{"formula": "Re diffusion along the Σ7 (21-30)[0001] symmetric tilt grain boundary in hcp Ru", "xc": "PBEsol", "remark": "the same calculation in r2SCAN missed its lab check; may depend on the cell's width", "barrier to rhenium migration by an interstitial or interstitialcy mechanism along [4-510] [eV]": 3.83}